| Compound | Symmetry | Case | Method | Remark | Result | measured |
|---|---|---|---|---|---|---|
| Ta8Nb2C5 | C2/m | - | DFT (PBEsol) | - | D(E) averaged from about 0.4 eV below to about 0.4 eV above E<sub>F</sub> 0.324 states/eV per atom; modulus of rigidity (Hill average) 142.3 GPa; Hill-averaged Young's modulus 362.1 GPa | - |
| Al<sub>4</sub>PAs<sub>3</sub> | Amm2 | - | DFT (PBE) | - | energy relative to the I-42m ordering 2.880 meV/atom | - |
| In<sub>2</sub>NAs | P-4m2 | - | r2SCAN meta-GGA | - | modulus of rigidity (Hill average) 33.53 GPa; Hill-averaged Young's modulus 89.14 GPa; C11 143.3 GPa; C12 59.25 GPa; C13 72.05 GPa; C33 98.43 GPa | - |
| BaCaTi2O6 | P4/mmm | at 12 GPa | DFT (PBE) | - | cell volume per atom 11.6 Å^3/atom | - |
| 6H-GeC | P63mc | started as P63mc | revTPSS | doubtful: it includes the strain energy of another functional's geometry | formation energy per atom 0.28 eV/atom | - |
| selenium | P3<sub>1</sub>21 | biaxially strained by -2.25% in the (0001) plane | revPBE+D3(BJ) | - | E(ε) − E(0) 2.222 meV/atom; mean biaxial stress (tension positive) -1.101 GPa | - |
| Sb<sub>2</sub>TaNbS<sub>8</sub> | - | 2D form, biaxial strain ε<sub>∥</sub> = +1% | DFT (PBE) | - | mean nearest-neighbour distance 2.506 Å; thickness between the outermost atoms 2.865 Å; shortest Ta–X distance (X in the first shell) 2.449 Å; maximum distance from Ta to its first-shell neighbors 2.508 Å | - |
| rock salt zinc oxide | Fm-3m | biaxially strained by +0.8% in the (001) plane | DFT (PBEsol) | - | directionally averaged hole effective mass (harmonic mean) 0.751 m₀; E(ε) − E(0) 0.773 meV/atom; mean biaxial stress (tension positive) 1.713 GPa | unstrained ZnO (wurtzite, P63mc): hole mass 0.59 m_e |
| monoclinic cobalt monogermanide | - | biaxially strained by -1.6% in the (001) plane | DFT (PBEsol) | - | maximum distance from Ge to its first-shell neighbors 2.471 Å; ε<sub>⊥</sub> (normal to the (001) plane) 1.125 % | - |
| In<sub>4</sub>NAs<sub>3</sub> | Pmm2 | +2% (010) biaxial strain, out-of-plane dimension fixed | CHGNet 0.3.0 (machine-learned potential) | - | E(ε) − E(0) 5.269 meV/atom; mean biaxial stress (tension positive) 1.613 GPa | - |
| spinel magnesium scandium sulfide | - | - | DFT (PBEsol) | without LO-TO splitting | highest phonon wavenumber at q = 0 (without LO–TO splitting) 364 cm^-1 | - |
| GeSi<sub>3</sub>O<sub>8</sub> | R3m | - | vdW-DF-C09 | doubtful: it includes the strain energy of another functional's geometry | formation energy per atom -2.27 eV/atom | - |